* Hf₂Zr₃Se₄Te₆ (Cm), uniaxial strain ε = -3% along [100]: rev-vdW-DF2 calculated band gap 0.00 eV
* VSn₄Te₁₀ (P-3m1), ε = -3% along [11-20], all other strain components zero: HSE06+D3(BJ) density of states within about 0.4 eV of the Fermi level 0.369 states/eV per atom, spin polarisation near the Fermi level 3.26 %, largest spin moment on one atom 2.088 μB, energy relative to the unstrained cell 4.420 meV/atom, uniaxial stress, positive in tension -2.094 GPa
* MoAl₃ (P6₃/mmc): MACE-MPA-0 (machine-learned potential) (remark: without LO-TO splitting) highest zone-center phonon 353 cm-1
* Cr6SnP (Pm-3): DFT-HSE06 lowest optical phonon at the zone centre (negative if imaginary) 165.4 cm⁻¹
* Zr2Ni3Cu3 (R32): MACE-MPA-0 (machine-learned potential) (remark: without LO-TO splitting) highest zone-center phonon 243 cm-1
* Cd₅HgS₃Te₃ (Cm), (001) in-plane biaxial strain of +1.6%: DFT-PBEsol volume 29.7 Å³/atom
* MgIn2SnO6 (P-3m1), on the lattice of MgGa2SnO6: SCAN0 calculated smallest direct gap 3.348 eV, median energy of the optical transitions 11.46 eV
* LuInPbCl6 (P312): DFT-PBEsol formation energy -1.58 eV/atom